Computed values

Formula, Symmetry, Theory, Result, measured
K8Ag2MoS8 (potassium silver molybdenum sulfide), "C2, no. 5", HSE06, calculated least direct gap 1.64 eV; calculated band gap with spin-orbit coupling 1.57 eV, -
perovskite sodium antimonate, "Pnma, no. 62", r2SCAN, calculated least direct gap 2.12 eV, "NaSbO3 (ilmenite, R-3): band gap 3.6 eV"